Calculated properties

## rhombohedral La3AgNiO6 (R-3c)
DFT (r2SCAN) results
density: 7.41 g/cm³
energy above competing phases: 87 meV/atom
cohesive energy: 6.02 eV/atom